DFT results

Task: estimate the HSE06-D3(BJ)//r²SCAN+rVV10 result for the ligand transfer O* + MoF6 → O-MoF5* + F*, which hands F to a top Ga atom (originally bonded to 3 O) on clean (010)-oriented β-Ga2O3 slab (1.37 nm² cell) (remark: not checked against measurements; other bonds change too; the surface is metastable, as it has a lower form).
Answer: reaction energy from the separated reactants to the product, at the best site found -3.48 eV

Q: What does B2GP-PLYP-D3(BJ)//ωB97X-D3(BJ) give for gaseous CuCp(OH2) (name: aqua(cyclopentadienyl)copper) (remark: not checked against measurements)?
A: The IE_v is 6.99 eV, the adiabatic ionization potential with rearrangement of the cation is 6.79 eV, the vertical electron affinity (VEA) is 0.20 eV, the EA (adiabatic, anion made up of loosely associated fragments) is 0.27 eV and the E(neutral) − E(anion) at the optimised anion geometry (weakly bound fragments) is 1.53 eV.

Q: What does detailed balance with unit sticking on rev-vdW-DF2 give for the NH3 adsorbate on Ir(211) (remark: this method missed its lab check on binding energies)?
A: The base-10 logarithm of the desorption rate constant in s⁻¹ at 200 °C is 1.0, the base-10 logarithm of the desorption rate constant in s⁻¹ at 300 °C is 3.4 and the base-10 logarithm of the desorption rate constant in s⁻¹ at 400 °C is 5.2.

Q: What does PW6B95-D3(BJ)//ωB97X-D3(BJ) give for the gas-phase reaction SiCl3(CH2CH2CH3) + Si(OH)(OSiH3)3 → Si(OSiH3)3(OSiCl2(CH2CH2CH3)) + HCl (second reactant: a molecular model of a lone silanol; surface modeled: silica) (remark: not checked against measurements)?
A: The reaction enthalpy ΔHr (298 K) is -49.7 kJ/mol.

Q: What does BEEF-vdW on rev-vdW-DF2 geometries give for an ordered monolayer of the thiol C8H18S (R-SH → RS* + H*, R = octyl, H* on a surface anion) on clean (-111) surface of monoclinic HfO2 (remark: this kind of calculation missed its lab check; at one density or more, protons moved, so the layer isn't quite the equation's product)?
A: The surface coverage giving the lowest energy per molecule, out of 2.29 and 4.58 is 2.29 molecules/nm².

Q: What does optB88-vdW//r²SCAN+rVV10 give for the reaction HfCp2Me2 → C12H15Hf* + H* (by C-H scission; HfCp2Me2 = bis(cyclopentadienyl)dimethylhafnium) on Cu(111) (clean surface) (0.88 nm² cell) (remark: not checked against measurements)?
A: The reaction energy to the adsorbed products relative to the separated reactants (annealed surface) is -0.34 eV.

Task: estimate the rev-vdW-DF2//r²SCAN+rVV10 result for Cl adsorbed on the clean m-ZrO2(001) surface (coverage 0.93 per nm²) (remark: not checked against measurements; the surface is metastable, as it has a lower form; a bond of the surface opens).
Answer: adsorption energy (negative if bound) -1.99 eV and binding energy relative to ½ Cl2 (negative = more stable than ½ Cl2) -0.58 eV

Q: What does r²SCAN give for polar orthorhombic (Pca21) HfO2 with Mg on 3.12% of the cation sites and compensating vacancies on 1.56% of the O sites ((001) film at -2% biaxial strain, one quasi-random Hf31MgO63 cell, uniform polarization reversal with the polar and spacer layers swapping roles) (remark: the same calculation in r2SCAN+rVV10 missed its lab check; real films switch at far lower fields)?
A: The theoretical intrinsic coercivity from the steepest slope of the polarization-reversal path, forward is 17.1 MV/cm and the intrinsic Ec from the steepest slope of the path (backward) is 15.1 MV/cm.

Q: What does HSE06 give for Mg on Ti's site in tetragonal SrTiO3 in I4/mcm (charge -1, spin 1/2, about C1 symmetry, nucleus: Ti with 6 O at 1.87 to 2.08 Å, 1.95 Å from the atom with the most spin) (remark: this charge is never the stable one; some of the distortion may be the host's own)?
A: The ⁴⁷Ti principal hyperfine coupling constant (smallest in magnitude) is 4.10 MHz, the intermediate-magnitude principal value of the ⁴⁷Ti hyperfine tensor is 4.76 MHz, the ⁴⁷Ti principal hyperfine coupling constant (largest in magnitude) is 5.00 MHz and the core contribution to A_iso(⁴⁷Ti) is -1.97 MHz.

Task: estimate the r²SCAN result for F_O in amorphous In-Zn oxide (In:Zn = 1:2) (at an O site originally bonded to Zn at 1.93 Å, Zn at 2.07 Å, Zn at 2.07 Å, Zn at 2.15 Å, Zn at 2.16 Å, Fermi level at the conduction band minimum, against ½F2 and ½O2) (remark: a learned potential made the glass; not checked against measurements; one site in one model).
Answer: energy required to form the defect in charge state +1 -1.35 eV

Q: What does HSE06 give for B incorporated on the C sublattice in 4H-silicon carbide in P63mc, No. 186 (on the quasi-cubic site of C, net spin 1 μB at charge 0 and 0 μB at charge -1) (remark: such energies were too low in their lab check)?
A: The classical (Franck-Condon) emission energy for radiative electron capture at charge 0 is 2.12 eV, the E_opt (vertical), electron photoionization to the conduction band from charge -1 is 2.88 eV, the vertical emission energy for radiative capture of a hole by the defect in charge state -1 is 0.26 eV and the Franck-Condon photoionization energy for hole release from charge 0 is 1.02 eV.

Q: What does r²SCAN on r²SCAN+rVV10 geometries give for a free-standing (101) slab of tetragonal (P42/nmc) Hf0.5Zr0.5O2 with 5 cation layers (indexed on a 3.6 × 3.6 × 5.2 Å cell, Hf and Zr in alternate planes, with 1 NH3 taken up on each face per 45 Å² cell) (remark: not checked against measurements; it may have no barrier to the lower form; sensitive to the arrangement of H; only metastable)?
A: The magnitude of the vacuum-level step across the film is 0.20 eV.

Q: What does DD-PBE0 on HSE06 geometries give for a complex of a C interstitial and a substitutional As atom in Si (silicon) (charge 0, spin 1/2, about Cs symmetry) (remark: sensitive to the k-mesh)?
A: The sum of As atomic spin populations is 0.00 electrons, the sum of C atomic spin populations is 0.55 electrons and the sum of Si atomic spin populations is 0.45 electrons.

Task: estimate the r²SCAN+rVV10//rev-vdW-DF2 result for the cyclopentadienyl complex [AlCp(CH3CH(CH2)CH3)2] on the (Al,Sc)-terminated Al3Sc(111) facet (remark: the same calculation in rev-vdW-DF2 missed its lab check on binding energies).
Answer: Gibbs free energy change on adsorption (harmonic) at 200 °C and 10 Pa -0.09 eV, Gibbs free energy change on adsorption (harmonic) at 300 °C and 10 Pa 0.22 eV and Gibbs free energy change on adsorption (harmonic) at 400 °C and 10 Pa 0.53 eV

Q: What does optB88-vdW//rev-vdW-DF2 give for the loss of one H atom from adsorbed CH2CHCHCCCH2 to the Al/Ir-terminated IrAl(110) surface, leaving CH2CCCHCHCH* and H* (remark: the same calculation in rev-vdW-DF2 missed its lab check)?
A: The transition-state energy relative to the adsorbed reactant is 0.76 eV and the apparent activation energy relative to the gas-phase reactant is -2.33 eV.

Task: estimate the rev-vdW-DF2 result for tricarbonyl(2,3-dimethylbutadiene)ruthenium adsorbed on bare W(110) (coverage 0.88 per nm², intact) (remark: the same calculation in r2SCAN+rVV10 missed its lab check; at best metastable, as a reacted form is lower in r2SCAN+rVV10).
Answer: adsorption energy (negative if bound) -5.09 eV

Task: estimate the r²SCAN result for oxygen interstitial in a-In2O3 (at a site where it rests at charge 0 as a peroxide ion, with O bonded to In at 2.13 Å, and O bonded to In at 2.11 Å, In at 2.17 Å, Fermi level at the conduction band minimum, against ½O2) (remark: a learned potential made the glass; not checked against measurements, and a related check on crystals missed; one site in one model).
Answer: energy required to form the defect in charge state 0 0.76 eV

Q: What does r²SCAN+rVV10 give for the reaction C4H10O3P* → C4H9* + HO3P* at a full inhibitor layer of butylphosphonic acid (bound by BuPO3H2 → PC4H10O3* + ½ H2; 5.9 per nm²) on Mo(110) (clean surface) (1.54 nm² cell) (remark: this method missed its lab check on layers' densities and losses; a structure isn't fully relaxed; other bonds change too; the products may lie far above their lowest places)?
A: The reaction energy with products adsorbed is 5.43 eV.

Q: What does RPBE//r²SCAN+rVV10 give for the reaction Al* + 3 F* + 2 HNMe2(g) → Al vacancy + AlF(NMe2)2(g) + 2 HF(g) at a top Al atom (originally bonded to 5 F) on α-AlF3(01-12), 5c site (1.92 nm² cell) (remark: r2SCAN+rVV10 missed its lab check on which materials etch)?
A: The energy of the overall reaction per atom removed is 5.34 eV.

Q: What does LAK + a Boltzmann-Landauer line model give for a polycrystalline CsCl-type NiAl interconnect line with 1 nm of nonconducting liner (trench twice as deep as wide, 295 K, diffuse walls, grains as long as the conductor is wide) (remark: not checked against measurements; some of the line model's inputs missed their lab checks; the grain boundaries' resistance may not be converged; the grain boundaries' resistance may depend on the cell)?
A: The per-length wire resistance in a 8 nm wide trench is 3190 Ω/μm, the per-length wire resistance in a 10 nm wide trench is 1530 Ω/μm, the per-length wire resistance in a 15 nm wide trench is 445 Ω/μm, the per-length wire resistance in a 20 nm wide trench is 197 Ω/μm, the per-length wire resistance in a 50 nm wide trench is 18.6 Ω/μm and the per-length wire resistance in a 12 nm wide trench is 865 Ω/μm.

Task: estimate the scalar-relativistic MP2 result for an isolated pair of neutral P and Tc atoms (lowest electronic state found, relative to the separate atoms) (remark: not checked against measurements).
Answer: interaction energy at a separation of 0.2 Å 11601.2 eV, interaction energy at a separation of 0.25 Å 7103.1 eV, interaction energy at a separation of 0.3 Å 4661.5 eV, interaction energy at a separation of 0.35 Å 3245.9 eV, interaction energy at a separation of 0.4 Å 2318.3 eV and interaction energy at a separation of 0.45 Å 1653.7 eV

Task: estimate the ωB97M-V//ωB97X-D3(BJ) result for the IrOF2 + O channel of gas-phase IrO2F2 dissociation (remark: not checked against measurements).
Answer: bond strength (BDE, 0 K) 2.89 eV

Task: estimate the PBE0-D3(BJ)//ωB97X-D3(BJ) result for the gas-phase dissociative electron attachment e⁻ + PtHMe3 → PtHMe2 + CH3⁻ (remark: not checked against measurements).
Answer: thermodynamic energy threshold E_thr at 0 K 1.84 eV

Task: estimate the PBEsol ΔSCF on r²SCAN+rVV10 geometries result for a C atom (bonded to O and W; one of 5 alike) of intact adsorbed W(CO)6 on InGaZnO4 (amorphous, bare surface) (coverage 0.86 per nm²) (remark: its lab check passed, but had no case like this; one small patch, and a learned potential made the glass; a bond of the surface opens; less sure, as electrons probably drifted into a level that the hole pulls down).
Answer: C 1s BE (vs. E_vac of the adsorbate-free surface, one-point calibration to experiment) 293.02 eV